Calculated properties

| compound | space group | method | remark | result |
|---|---|---|---|---|
| GaAlSbBi | Pmm2 | DFT (PBE) | - | a-axis length 4.484 Å; lattice constant b 4.487 Å; cell parameter along the c axis 6.315 Å; density 5.587 g cm⁻³; average nearest-neighbor distance ⟨dNN⟩ 2.729 Å |
| InSc2AlN4 | P2/m | PET-OMAD-S (machine-learned potential) | - | volume per atom 10.8 Å³/atom |
| SnPbCs2Br2Cl4 | I4/mmm | PET-MAD-S 1.6 (machine-learned potential) | - | enthalpy of formation -1.66 eV atom⁻¹ |
| Co2CrSi | Fm-3m | RPBE | without LO-TO splitting | highest Γ-point phonon frequency 295 cm^-1 |